Task: estimate the r2SCAN result for TiCr3 (space group #71).
Answer: lowest zone-center optical phonon frequency (negative if imaginary) 211.9 cm-1